Within r2SCAN meta-GGA, tetragonal Sc2ZrTiO (space group P4/mmm, tetragonal) is found to have an absorption cross section per particle volume (C_abs/V) for a small sphere immersed in water, 400 to 700 nm of 18 μm²/μm³ and an absorption cross section per particle volume (C_abs/V) for a small sphere immersed in water, 700 to 1350 nm of 5.9 μm²/μm³. Within r2SCAN meta-GGA, tetragonal Co2ZnAl (space group P4/mmm, tetragonal) is found to have an absorption cross section per particle volume (C_abs/V) for a small sphere immersed in water, 400 to 700 nm of 19 μm²/μm³ and an absorption cross section per particle volume (C_abs/V) for a small sphere immersed in water, 700 to 1350 nm of 5.9 μm²/μm³. Within r2SCAN meta-GGA, tetragonal Sr2Rh3CuSn4 (space group P-4m2, tetragonal) is found to have an absorption cross section per particle volume (C_abs/V) for a small sphere immersed in water, 400 to 700 nm of 31 μm²/μm³ and an absorption cross section per particle volume (C_abs/V) for a small sphere immersed in water, 700 to 1350 nm of 5.7 μm²/μm³. Within r2SCAN meta-GGA, tetragonal SrPd4Bi2 (space group P4_2/mnm, tetragonal) is found to have an absorption cross section per particle volume (C_abs/V) for a small sphere immersed in water, 400 to 700 nm of 24 μm²/μm³ and an absorption cross section per particle volume (C_abs/V) for a small sphere immersed in water, 700 to 1350 nm of 4.8 μm²/μm³.